Computed values

low-density a-InGaZnO4 model with ρ = 4.75 g·cm⁻³, In atom (bonded to 6 O; 2.81 Å from the defect) at interstitial H (charge -1; as a hydroxyl; nearest metals Zn at 2.4 Å, In at 2.7 Å, In at 2.8 Å, Zn at 2.9 Å and In at 2.9 Å) by HSE06 on r²SCAN geometries (remark: such values missed their lab check, which had only other elements; a learned potential made the glass; metals trap two of the electrons, and in HSE06 such forms are almost never as stable as charge +1; includes a lasting rearrangement of the glass) -> QCC C_Q for In-115 47 MHz